Computed values

- CsNbTeBr4 (Imm2): DFT-r2SCAN calculated bandgap energy 1.6 eV